Computed values

PBEsol ΔSCF on r²SCAN+rVV10 geometries run on hydroxylated α-Al2O3(0001) termination with 15.3 μ-OH/nm², C atom (bonded to 3 H and N; one of 6 alike) of intact adsorbed Ga(NMe2)3, surface concentration Γ = 0.73 nm⁻² (remark: not checked against measurements) finished: core-level C 1s binding-energy shift (relative to C bonded to 3 H and N in gaseous Ga(NMe2)3) = -1.27 eV
r²SCAN molecular dynamics run on BN in F-43m, B PKA, one simulation of a primary knock-on atom with 4 bonds to nitrogen, 0 K cell of 184 atoms, launched with 39.1 eV roughly 3° off [111] and 3° from head-on toward a bonded neighbor, launch line passing 0.1 Å from the nitrogen atom 1.6 Å ahead finished: time to peak potential energy = 36.9 fs, PKA displacement at the potential energy maximum = 0.67 angstrom, shortest B-B interatomic distance in the supercell during the trajectory = 1.90 angstrom, minimum B–N distance reached in the cell = 0.86 angstrom, shortest N-N interatomic distance in the supercell during the trajectory = 1.23 angstrom
ωB97M-V/SMD//B3LYP-D4 run on Si(GeH3)2(OH)-GeH3 cluster (model of SiGe) at the intermediate of Si-Ge bond scission by H3O⁺ acid hydrolysis in water, 3 further explicit waters, etchant at 1 mol/L, direct path with no adduct; at this point: with the bond broken and a new group on the center finished: intrinsic atomic orbital (IAO) charge on the Si center = 1.07 e, IAO charge on the leaving Ge = -0.33 e
LAK on r²SCAN geometries run on InGaZnO4 (R3m) with F on 1% of the O sites (4.9×10²⁰ cm⁻³), crystal with Ga and Zn in separate layers, periodic array of neutral dopants, site beside 1 Ga and 3 Zn, at the undoped r2SCAN lattice, site symmetry 3m, no spin-orbit coupling (remark: not checked against measurements; another form is close in energy, and other methods may prefer it) finished: electron Fermi energy (E_F − E_c) with the donors replaced by host atoms and their electrons compensated by jellium = 0.763 eV
r2SCAN run on Co in Fm-3m, under (111)[1-10] shear, all other stress components relaxed (remark: not checked against measurements) finished: engineering shear strain γ at the ideal shear strength = 10.5 %
PBE0-D3(BJ)/SMD//B3LYP-D4 run on the aqueous cleavage of the Si-N bond of Si(NH2)3-NH2 (a cluster model of silicon nitride) by water (helped by H3PO4), 3 further explicit waters, etchant at 1 mol/L, associative path (remark: this method missed its lab check; the change with temperature is unreliable; ωB97M-V's Si-N barriers are far below those from measured etch rates) finished: log10 of the reaction rate per bond in 1/s from the Eyring equation at 80 °C with 1 M etchant = 8.0, log10 of the reaction rate per bond in 1/s from the Eyring equation at 160 °C with 1 M etchant = 8.9
TASK on r²SCAN geometries run on substitutionally I-doped w-CdS (P6_3mc), I on 6.25% of the S sites, 1.2×10²¹ cm⁻³, periodic doping, neutral charge state, lattice vectors held at pristine r2SCAN+rVV10 values, SOC off (remark: the same calculation in HSE06 missed its lab check) finished: theoretical ΔE_g on doping (host-like band edges) = -0.136 eV
optB88-vdW//rev-vdW-DF2 run on the reaction Al(CH3)3* → Al(CH3)2* + CH3* on Al-terminated NiAl(100) (remark: this method puts whole depositions too far uphill) finished: ΔE of reaction with adsorbates at infinite separation = -0.77 eV
r²SCAN+rVV10 run on lone Bi atom adsorbed on Cl-covered Si(100)-2×1 (two Cl per dimer, one on each Si atom) (remark: the adatom is metastable, as it's lower once it enters or rearranges the surface) finished: shortest distance to an Cl atom at the most stable adsorption site = 3.93 angstrom, elevation above the unadsorbed surface's outermost atom at the energetically lowest site = 2.84 angstrom, Bader charge at the lowest-energy site = 0.07 e, magnitude of the adatom's Hirshfeld magnetic moment (spin only) at the lowest-energy site = 2.81 Bohr magnetons
r²SCAN on HSE06 geometries run on beta-Ga2O3 in C2/m, S_{O}–S_{O} pair, charge state +1, total spin 1/2, O sites with CN = 3 (avg. O–Ga 1.91 Å) and CN = 3 (avg. 1.91 Å), point group ≈ Ci (remark: this charge is never the stable one) finished: total spin-up minus spin-down population of the Ga atoms = 0.10 electrons, total spin-up minus spin-down population of the O atoms = 0.18 electrons, total spin-up minus spin-down population of the S atoms = 0.73 electrons
PBEsol on rescaled r²SCAN geometries run on TiSi2 in Fddd, self-supporting film (orientation (010), thickness 0.62 nm), at 300 K with current in the [100] direction, ordered nitrogen adatoms on the upper surface at 4.9 per nm², 9 atomic planes, both surfaces ending in silicon and cut 0.72 Å above the nearest underlying titanium plane, axes a, b, c in order of increasing length (remark: not checked against measurements; partly reconstructed from the ideal cut) finished: Sharvin conductance per unit width with E_F shifted by -0.2 eV = 2.52 G₀/nm, Sharvin conductance per unit width with E_F shifted by -0.1 eV = 2.17 G₀/nm, Sharvin conductance per unit width with E_F shifted by +0.1 eV = 2.77 G₀/nm, Sharvin conductance per unit width with E_F shifted by +0.2 eV = 2.67 G₀/nm
DD-r²SCAN run on InGaZnO4 in P2/m, interstitial F next to interstitial F, with its cations ordered, net spin 0 μB at charge 0 and 1 μB at charge -1, in a metastable form at charge 0 (remark: a lower electronic state was found; it has rearranged away from the named sites; one charge is never the lowest (negative U); one vibration describes it poorly; such barriers missed their lab check, and real ones can be far lower) finished: classical thermal barrier for hole capture from the 1D configuration-coordinate model, starting charge state -1 = 0.42 eV
optB86b-vdW run on monolayer H-MoTe2 on a polar monolayer of α-In2Se3-type Ga2Te3, 2×2 on √3×√3 cells, rotated by 30°, the polar layer strained to fit, the polar layer's dipole away from H-MoTe2, which lies on its sixfold side (remark: not checked against measurements; rough, as the gap is nearly or fully closed) finished: VB edge position relative to E_vac on the upper side = -4.995 eV, conduction band minimum relative to the top vacuum level = -4.934 eV
PBEsol ΔSCF on r²SCAN geometries run on monoclinic HfO2 in P21/c, Lu on Hf's site next to interstitial Cu, charge 0, atom: Cu with 4 O at 1.89 to 2.38 Å, 3 Hf at 2.60 to 2.83 Å and 1 Lu at 2.70 Å, part of the defect (remark: such values missed their lab check, which had only other elements) finished: Cu 2p core-level binding energy shift relative to substitutional Cu on the Hf site in charge state -3 = 2.88 eV
LAK on r²SCAN geometries run on amorphous Ga-Zn oxide (Ga:Zn = 1:1), Zn atom (bonded to 4 O at 1.89 to 2.04 Å), defect-free, quenched sample 4 (remark: such values missed their lab check; a learned potential made the glass) finished: C_Q(⁶⁷Zn) = 13.7 MHz
PBEsol on HSE06 geometries run on α-quartz SiO2 in P3221, Re on Si's site, charge +1, spin 1, about C2 symmetry, nucleus: Re with 4 O at 1.82 to 1.83 Å, part of the defect and with the most spin finished: atomic spin population (Voronoi partitioning) = 1.276 electrons
r²SCAN ΔSCF on r²SCAN+rVV10 geometries run on clean Ir(111), surface Ir atom (bonded to H and 9 Ir, and to C of the adsorbate; 0.1 Å above the adsorbate-free surface's top heavy atom) beside reacted dicobalt hexacarbonyl tert-butylacetylene (split into C10H9Co2O4 (on Ir), 2 × CO (on Ir) and H (on Ir)), surface concentration Γ = 0.63 nm⁻² (remark: its lab check passed, but had no case like this; other products may be lower) finished: Ir 4f7/2 BE (vs. E_F, one-point calibration to experiment) = 60.55 eV, Ir 4f7/2 relative binding energy (substrate line set to zero) = -0.26 eV, initial-state contribution to the substrate-referenced iridium 4f7/2 binding-energy shift = -0.37 eV, final-state contribution to the Ir 4f7/2 core-level shift relative to the substrate peak = 0.11 eV
optB86b-vdW on r²SCAN geometries run on Ag in Fm-3m, Ir migration by the vacancy mechanism, on Ag's site, paired with a vacancy of Ag (remark: the same calculation in r2SCAN missed its lab check on differences between solutes) finished: intrinsic diffusion activation energy (equilibrium vacancies) = 2.38 eV, E_a for diffusion at constant c_v = 1.43 eV
r2SCAN run on amorphous indium zinc oxide with an atomic In:Zn ratio of 1:2, Zn atom (bonded to 4 O; to 5 O without the defect; 3.70 Å from the defect) at an O vacancy holding one H (charge -1; as H on metal; the missing O was bonded to 3 In and 2 Zn; nearest metals In at 1.8 Å, Zn at 2.1 Å, In at 2.3 Å, In at 2.8 Å and Zn at 2.9 Å) (remark: not checked against measurements; a learned potential made the glass; it may ionize in a larger cell; metals trap two of the electrons, and in HSE06 such forms are almost never as stable as charge +1; without the cell's charged background, about 0.2 eV higher per unit of positive charge; with the core hole its sign may differ) finished: initial-state chemical shift of the Zn 1s binding energy from its mean in the defect-free film = -0.04 eV, defect-induced initial-state shift in the Zn 1s binding energy of the same atom = 0.04 eV
r²SCAN+rVV10 run on HBr/Y2O3(111) (bixbyite phase, coverage 6.2 nm⁻², clean starting surface), 1.94 nm² surface cell (remark: a rebuilt layer, which a real surface needn't reach) finished: mean Bader charge of added H bonded to 1 O = 0.60 e, d(H-O), mean for added H bonded to 1 O = 0.972 angstrom
r2SCAN run on Ta2N in P-31m, C trapped at a vacancy of N, the lowest of the inequivalent N sites (remark: not checked against measurements; the lowest interstitial has a host atom off its site, which may take a high barrier to reach; in the undisturbed crystal it would dissolve less, bind to vacancies more strongly and perhaps move faster) finished: log10 of the vacancy concentration per host atom required to trap 50% of the C at 100 °C = -30.1, log10 of the vacancy concentration per host atom required to trap 50% of the C at 400 °C = -16.6, log10 of the vacancy concentration per host atom required to trap 50% of the C at 800 °C = -10.3
transition-state theory with Eckart tunneling on ωB97M-V//ωB97X-D3(BJ) run on insertion RhH(CO)4(g) + GeH2(g) → Rh(GeH3)(CO)4(g) (remark: this method missed its lab check on rates; a lower saddle may exist; overstated, as the saddle lies below the reactants; may be far slower at low pressure) finished: log10 of the per-collision reaction probability at 100 °C in the high-pressure limit = -2.3, log10 of the per-collision reaction probability at 200 °C in the high-pressure limit = -2.7, log10 of the per-collision reaction probability at 300 °C in the high-pressure limit = -3.0, log10 of the per-collision reaction probability at 400 °C in the high-pressure limit = -3.1
ωB97M-V/SMD//B3LYP-D4 with no outer waters run on [Ta(C6H10NO4)(OH)2(H2O)] in aqueous solution, distorted pentagonal bipyramidal, singlet, ligand bound by 2 alcohol O, 1 amine N and 1 carboxyl O; ligand, in any protonation state: bicinate finished: Ta–OH2 Wiberg bond index = 0.31
r2SCAN run on amorphous InGaZnO_x (In/Ga/Zn molar ratio 10/1/1), O atom (bonded to 3 In; 2.74 Å from the defect) at an O vacancy (charge +2; the missing O was bonded to 4 In; nearest metals In at 2.1 Å, In at 2.4 Å, In at 2.4 Å, In at 2.7 Å and In at 3.6 Å) (remark: not checked against measurements; a learned potential made the glass; without the cell's charged background, about 0.2 eV higher per unit of positive charge; with the core hole its sign may differ) finished: initial-state chemical shift of the O 1s binding energy from its mean in the defect-free film = 0.16 eV, defect-induced initial-state shift in the O 1s binding energy of the same atom = 0.28 eV